Calculated properties

Calculations on SrYPt2Ga2 (space group No. 12) with r2SCAN yield a density of states within about 0.4 eV of the Fermi level of 0.554 states/eV per atom.
Calculations on a substitutional arsenic impurity at the germanium site (9-fold site) in Ca5Ge3 (space group No. 140) (1/12 substitution) with HSE06 yield a density of states within about 0.4 eV of the Fermi level of 0.165 states/eV per atom.
Calculations on beta-ZrSi (space group No. 63) with HISS yield a density of states within about 0.4 eV of the Fermi level of 0.252 states/eV per atom.
Calculations on a neutral Cu-on-Mg antisite in Mg2Pt5Cu (space group I4/mmm) (32-atom cell) with r2SCAN yield a density of states within about 0.4 eV of the Fermi level of 0.580 states/eV per atom.
With EV93, we obtain for Ti3Nb2MoSi2 (space group No. 5) a density of states within about 0.4 eV of the Fermi level of 1.137 states/eV per atom.
With PBEsol, we obtain for Y substituting for Sc in ScRh3B4 (space group P63/m) (1 in 4) a density of states within about 0.4 eV of the Fermi level of 0.183 states/eV per atom.
Calculations on MoCrMnAl (space group F-43m) with PBEsol yield a density of states within about 0.4 eV of the Fermi level of 0.766 states/eV per atom, a spin polarisation near the Fermi level of -55.05 % and a largest spin moment on one atom of 1.298 μB.
Calculations on a neutral B-on-Fe antisite (14-fold site) in Fe12B5Si (space group Immm) (36-atom cell) with HSE06 (remark: doubtful: the cells may differ in a second way, such as a distortion that only some of them made, so their differences needn't come from the stated change) yield a density of states within about 0.4 eV of the Fermi level of 0.282 states/eV per atom, a spin polarisation near the Fermi level of -24.68 %, a net spin moment of the cell of 60.37 μB and a largest spin moment on one atom of 2.967 μB.
Calculations on La substituting for Sr (site 1 of 2) in Sr2CuO2ClBr (space group I4mm) (1 in 10) with PBEsol yield a density of states within about 0.4 eV of the Fermi level of 0.103 states/eV per atom.
With r2SCAN+rVV10, we obtain for HfTiS2Se2 (space group No. 10) (remark: doubtful: the average over energy may be far from the value at the Fermi level itself, and can even change the other way) a density of states within about 0.4 eV of the Fermi level of 0.127 states/eV per atom.
Calculations on Pd5AgSi (space group No. 123) with r2SCAN yield a density of states within about 0.4 eV of the Fermi level of 0.467 states/eV per atom.
With r2SCAN+rVV10, we obtain for neutral interstitial hydrogen in SrAcFeO4 (space group No. 107) (35-atom supercell) a density of states within about 0.4 eV of the Fermi level of 0.239 states/eV per atom, a spin polarisation near the Fermi level of -84.30 %, a net spin moment of the cell of 23.73 μB and a largest spin moment on one atom of 3.866 μB.
Calculations on Pd substituting for Pt in Fe3Pt (space group R-3m) (1 in 8) with r2SCAN+rVV10 yield a density of states within about 0.4 eV of the Fermi level of 0.572 states/eV per atom, a spin polarisation near the Fermi level of -50.89 %, a net spin moment of the cell of 73.19 μB and a largest spin moment on one atom of 3.023 μB.
Calculations on a substitutional rhodium impurity at the titanium site in rock-salt TiC (space group No. 225) (1/16 substitution) with MS-PBEl yield a density of states within about 0.4 eV of the Fermi level of 0.219 states/eV per atom.
With PBEsol, we obtain for a substitutional molybdenum impurity at the platinum site in PtAg3 (space group No. 221) (25% Mo doping) a density of states within about 0.4 eV of the Fermi level of 0.501 states/eV per atom, a spin polarisation near the Fermi level of 7.98 %, a net spin moment of the cell of 3.373 μB and a largest spin moment on one atom of 2.414 μB.
With r2SCAN+SOC, we obtain for HfTa2Nb3C6 (space group P3m1) a density of states within about 0.4 eV of the Fermi level of 0.312 states/eV per atom.